When the reaction AlMe3 → AlMe2* + Me* (dissociative adsorption) on bare Ti(0001) (1.19 nm² cell) is calculated with rev-vdW-DF2//r2SCAN+rVV10 (remark: r2SCAN+rVV10 missed its lab check on barriers; its electronic state is in doubt; r2SCAN+rVV10's magnetism here may be an artefact), the activation barrier (from the adsorbed state) is 0.08 eV and the transition-state energy (relative to the separated reactants) is -2.45 eV.
When the etch step (*N)(*O)2Si(NH2) + HF(g) + HF(g) → (*N)(*O)SiF(NH2) + *OH + HF(g) (HF breaking the Si-O back bond, with a second HF as the proton's relay) on amorphous Si2N2O with 1.7 NH2, 3.4 OH and 3.4 NH per nm² (at the Si that starts bonded to O at 1.63, O at 1.64, N at 1.71 and N at 1.72 Å, whose 1.63 Å bond breaks, 1.18 nm² cell) is calculated with rev-vdW-DF2//r2SCAN+rVV10 (remark: r2SCAN+rVV10 missed its lab check on barriers; a higher saddle may lie on the way; its edge-sharing tetrahedra may be unusually reactive; one patch of a glass that a learned potential made; one site of one small amorphous model; the surface is metastable, as it has a lower form), the activation barrier (from the adsorbed state) is 1.21 eV, the transition-state energy (relative to the separated reactants) is -0.51 eV and the reverse barrier (from the adsorbed products) is 0.49 eV.
When the etch step (*Si)3Si(OCH3) + HCl(g) → (*Si)2SiCl(OCH3) + *SiH (HCl breaking the Si-Si back bond) on Si(111) with a single hydrogen atom chemisorbed on each first-layer silicon atom (simulation cell of 1.15 nm²) is calculated with RPBE//r2SCAN+rVV10 (remark: r2SCAN+rVV10 missed its lab check on barriers), the activation barrier (from the adsorbed state) is 2.01 eV, the transition-state energy (relative to the separated reactants) is 1.97 eV and the reverse barrier is 1.45 eV.
We ran RPBE//r2SCAN+rVV10 on the reaction GeCl3* → GeCl2* + Cl* (decomposition of an adsorbed fragment; the group's Cl moves to a surface Ge atom that is two bonds from its site, and its Ge atom bonds to a surface Ge atom that is bonded to its site) at neighbouring atoms of two dimers in one row (Ge-GeCl3 and Ge-Cl) on otherwise clean Ge(001)-2×1 (2.56 nm² cell) (remark: r2SCAN+rVV10 missed its lab check on barriers; other bonds change too; the forward barrier counts from a state in which a bond has already changed; the surface rearranged as it relaxed) and found that its activation barrier (from the start of the path) is 1.18 eV and its reverse barrier is 0.30 eV.
We ran r2SCAN+rVV10 on the reaction S-H* + TiCl4 → S-TiCl3* + HCl (first ligand exchange) on zinc-blende-structure ZnS(110) with one H2S on each top Zn, two intact for every one split into SH and H (A = 1.22 nm² per surface cell) (remark: this method missed its lab check on barriers; the reference surface relaxed to a lower form) and found that its activation barrier (from the adsorbed state) is 0.72 eV, its transition-state energy (relative to the separated reactants) is 0.09 eV, its reverse barrier (from the adsorbed products) is 0.32 eV and its overall barrier (largest rise from any state to a later one, desorption included) is 0.77 eV.
When the ligand transfer F* + CH3COOH → CH3COO* + HF, which hands CH3COO to a top Si atom (originally bonded to 3 O and 1 F) on α-cristobalite SiO2(101) with 4.9 × 10¹⁴ F atoms per cm² (surface area of 1.63 nm² per cell) is calculated with HSE06-D3(BJ)//r2SCAN+rVV10 (remark: r2SCAN+rVV10 missed its lab check on barriers), the activation barrier (from the adsorbed state) is 0.98 eV, the transition-state energy (relative to the separated reactants) is 0.50 eV, the reverse barrier (from the adsorbed products) is 0.52 eV and the overall barrier (largest rise from any state to a later one, desorption included) is 0.98 eV.
When the reaction NH3(g) + C2H5* → NH2* + C2H6(g) (exchange with a surface group; the molecule's H atom bonds to the surface group's C atom, and the rest of the molecule stays on the surface) at a surface In atom on otherwise bare InN(10-10) (H on an adjacent N, 1.61 nm² surface cell) is calculated with r2SCAN+rVV10 (remark: not checked against measurements; the barrier may be largely the molecule's release from another site), the activation barrier (from the adsorbed state) is 1.55 eV, the transition-state energy (relative to the separated reactants) is 0.05 eV and the reverse barrier (from the adsorbed products) is 0.39 eV.
We ran r2SCAN+rVV10 on the reaction Na-O + H2 → Na-H + H-O of one molecule with one Na-O bond in Na2Si2O5 in non-crystalline form (at a representative 2.24 Å Na–O bond, with the attacked Na coordinated by 5 O, and the leaving O by 1 Si and 3 Na at 86°, 116° and 120° to that bond) (remark: barely checked against measurements; a learned potential made the glass; other bonds change too; probably about 0.2 eV too low, to judge by coupled cluster on molecules; the search is unsure in glasses with a metal; the attacked bond doesn't fully break) and found that its activation barrier (from the molecule's lowest state beside the bond) is 0.77 eV.